{"formula": "Al₂Cu₂Ag₃", "sg": "R3m, no. 160", "xc": "PET-MAD-S 1.6 (machine-learned potential)", "elastic constant C44 [GPa]": 32.92, "Poisson's ratio (Hill average)": 0.342, "longitudinal speed of sound in a polycrystal [km/s]": 4.306, "transverse speed of sound in a polycrystal [km/s]": 2.112, "elastic Debye temperature [K]": 285.1}